Formula  Case  Theory  Remark  Shortest C–H bond length [Å]  Largest bond length d(C–H) [Å]  Internuclear distance of the carbon-aluminum bond [Å]  Vertical position with respect to the top non-H surface atom prior to adsorption [Å]
a-SiO2 functionalized with OH at 4.1 groups/nm²  C atom (bonded to 3 H and Al; one of 2 alike) of intact adsorbed AlMe2(OiPr), coverage 0.69 × 10¹⁴ cm⁻²  r2SCAN+rVV10  one small patch, and a learned potential made the glass; the surface is metastable, as it has a lower form; at best metastable, as a reacted form is lower  1.09  1.10  1.95  0.9